Computed values

- amorphous SiO₂ with a surface OH concentration of 4.1 × 10¹⁴ cm⁻², etch step (*O)SiCl3 + HF(g) → *OH + SiCl3F(g) (HF breaking the last Si-O back bond; once the site has reacted with 2 HCl), at the Si that starts bonded to O at 1.61, Cl at 2.01, Cl at 2.03 and Cl at 2.04 Å, whose 1.61 Å bond breaks, 1.45 nm² cell: HSE06-D3(BJ)//r2SCAN+rVV10 with a CCSD(T) cluster correction (remark: r2SCAN+rVV10 missed its lab check on barriers; one patch of a glass that a learned potential made; one site of one small amorphous model; the surface is metastable, as it has a lower form) activation energy E_a with respect to the adsorbed reactant state 1.62 eV, E(TS) − E(separated reactants) 1.02 eV, reverse barrier from the adsorbed products 1.35 eV
- Si(001)-(2×1)-Cl surface with SB steps (rebonded), reaction Si2H6(g) + Cl* → SiH3* + SiH3Cl(g) (exchange with a surface group; the two bonds swap partners) at a surface Si atom that is rebonded to a step, 4.73 nm² cell: r2SCAN+rVV10 (remark: not checked against measurements) energy barrier measured from the adsorbed state 2.30 eV, apparent activation energy (TS relative to the separated reactants) 1.99 eV